DFT results

Crystal	Space group	Method	Formation energy [eV/atom]	measured
epsilon-Cu3Sn	Pmmn, orthorhombic	r2SCAN+rVV10	0.01	formation enthalpy -32.8 kJ/mol (orthorhombic Cu3Ti type)